With LDA, we obtain for In2Al2SbAsP2 (Pmm2, no. 25) (superlattice period 2 + 2) an enthalpy of formation of -0.30 eV per atom.
Calculations on a sheet of InGaSSe with HSE06@PBE (remark: doubtful) yield a conduction band minimum below the vacuum level of 3.69 eV.
Calculations on Ga3PAsSb (Cm) with GGA-PBEsol yield a hole eff. mass (directional harmonic avg.) of 0.075 m₀.
Calculations on a sheet of Al2SeS (two layers, parallel, Se over a hollow) with PBE+D3(BJ) yield an interlayer binding energy Eb of the two sheets of 0.273 J m-2.